Computed values

formula & symmetry & system & experimental value & theory & remark & result \\
\hline
orthorhombic Hf$_{2}$VCN$_{2}$(010) surface & Imm2, No. 44 & slab thickness = 4.4 Å & - & PBEsol & not the ground state; doubtful & workfunction 2.82 eV \\
trigonal ordered Hg$_{0.5}$Zn$_{0.5}$S$_{0.75}$Se$_{0.25}$ & P3m1, No. 156 & - & - & PBEsol & - & cell parameter a 3.992 Å; c lattice constant 13.35 Å \\
rutile CrO2 & P42/mnm & (001) surface, 7.2 Å film & - & WC & - & DOS near E$_{F}$ (about ±0.2 eV) 0.141 states/eV per atom; spin polarization near the Fermi level 94.56 %; largest local magnetic moment (spin contribution) 2.618 μ_B \\
rhombohedral Al$_{4}$C$_{3}$(11$\bar{2}$0) surface & R$\bar{3}$m, No. 166 & slab thickness = 6.7 Å & - & LDA & doubtful: it includes the strain energy of another functional's geometry & γ$_{surf}$ 2.15 J/m2 \\
β-Si3N4 & P63/m & - & Si3N4 (γ, spinel, Fd-3m): band gap 5.05 eV (direct) & PBE0@PBE & - & theoretical electronic band gap 6.41 eV \\
cubic Ca$_{3}$Ag & Pm$\bar{3}$m, No. 221 & - & - & PET-OMat-S (machine-learned potential) & doubtful: the cell and its end members may not have kept one structure & mixing enthalpy (reference states: Ca and Ag, both in space group Fm$\bar{3}$m) -62.03 meV atom⁻¹ \\
W2Mo5 & R-3m & - & - & PET-MAD-S 1.6 (machine-learned potential) & - & C$_{44}$ 100.9 GPa; polycrystalline Poisson's ratio ν (Hill average) 0.280; longitudinal wave speed c$_{L}$ in a polycrystal 5.103 km s⁻¹; transverse elastic wave velocity in the polycrystal 2.822 km s⁻¹; elastic-constant Debye temperature T$_{D}$ 372.5 K \\
In2SbBi & P21/m & (010) surface, 4.8 Å film & - & LDA & doubtful: it includes the strain energy of another functional's geometry & γ$_{surf}$ 0.48 J/m2 \\
cubic ordered Cs$_{0.25}$Rb$_{0.75}$H & Pm$\bar{3}$m, No. 221 & neutral V$_\text{H}$ (next to 2 Cs and 4 Rb), 32 atoms per supercell, pure elements as reference & - & PBE+D3(BJ) & doubtful: it includes the strain energy of another functional's geometry & defect formation energy 1.46 eV \\
monoclinic ordered Ge$_{0.5}$Si$_{2.5}$N$_{4}$ & Pm, No. 6 & - & - & PBE & - & theoretical largest eigenvalue gap in the neighborhood of the Fermi level 3.954 eV; theoretical HOMO-LUMO gap 3.954 eV \\
orthorhombic Ru$_{5}$CuAl$_{6}$ & Cmmm, No. 65 & - & - & PBEsol & - & cell parameter a 5.953 Å; length of lattice vector b 17.70 Å; c lattice constant 3.002 Å \\
trigonal In$_{9}$Al$_{2}$GaTe$_{3}$Se$_{9}$ & P31m, No. 157 & - & - & PBE+D3(BJ) & - & V/N 29.8 Å3/atom \\